Calculated properties

Crystal & Space group & Method & Result & experimental value \\
\hline
Co3InN & Pm-3m & r2SCAN & crystal density 9.10 g/cm³; formation energy ΔE$_{cp}$ relative to the most competing phases 41 meV/atom; cohesive energy per atom 4.27 eV per atom; total DOS at the Fermi energy 0.31 per eV per atom & - \\
Li2ThPd5 & I4/mmm & r2SCAN & crystal density 10.25 g/cm³; formation energy ΔE$_{cp}$ relative to the most competing phases -10 meV/atom; cohesive energy per atom 4.38 eV per atom; total DOS at the Fermi energy 0.25 per eV per atom & - \\
Sr6SnO8 & Fm-3m & r2SCAN & crystal density 4.93 g/cm³; formation energy ΔE$_{cp}$ relative to the most competing phases 31 meV/atom; cohesive energy per atom 5.24 eV per atom & - \\
CoFeO$_5$P & Pnma, #62 & r2SCAN+U & crystal density 4.27 g/cm³; formation energy ΔE$_{cp}$ relative to the most competing phases -9 meV/atom & - \\
YB & R-3m & r2SCAN+D4 & crystal density 4.85 g/cm³; formation energy ΔE$_{cp}$ relative to the most competing phases 67 meV/atom; total DOS at the Fermi energy 0.83 per eV per atom & - \\
HfW2O8 & C2/c & r2SCAN+rVV10 & crystal density 8.10 g/cm³; formation energy ΔE$_{cp}$ relative to the most competing phases 32 meV/atom; cohesive energy per atom 6.92 eV per atom & - \\
Al$_2$Ru$_3$Sc & P-3m1, #164 & r2SCAN & crystal density 7.81 g/cm³; formation energy ΔE$_{cp}$ relative to the most competing phases 8 meV/atom; cohesive energy per atom 5.67 eV per atom; total DOS at the Fermi energy 0.77 per eV per atom & - \\
anticotunnite Cs$_2$S & - & r2SCAN+U+rVV10 & crystal density 4.23 g/cm³; formation energy ΔE$_{cp}$ relative to the most competing phases -170 meV/atom & density 4.19 g/cm³ (direct density measurement) \\
Al$_2$B$_2$CoFe$_2$ & Cmmm, #65 & r2SCAN & crystal density 5.94 g/cm³; formation energy ΔE$_{cp}$ relative to the most competing phases 6 meV/atom; cohesive energy per atom 5.18 eV per atom; total DOS at the Fermi energy 0.27 per eV per atom & - \\
BCa$_2$N & Pnma, #62 & r2SCAN & crystal density 2.28 g/cm³; formation energy ΔE$_{cp}$ relative to the most competing phases 30 meV/atom; cohesive energy per atom 4.59 eV per atom; total DOS at the Fermi energy 0.39 per eV per atom & - \\
hetaerolite (Mn$_2$O$_4$Zn) & - & r2SCAN & crystal density 5.27 g/cm³; formation energy ΔE$_{cp}$ relative to the most competing phases -14 meV/atom; cohesive energy per atom 4.73 eV per atom & density 5.2 g/cm³ (hetaerolite) \\
Se$_3$Sr$_4$ & Pm-3m, #221 & r2SCAN & crystal density 3.98 g/cm³; formation energy ΔE$_{cp}$ relative to the most competing phases 65 meV/atom; cohesive energy per atom 4.08 eV per atom & - \\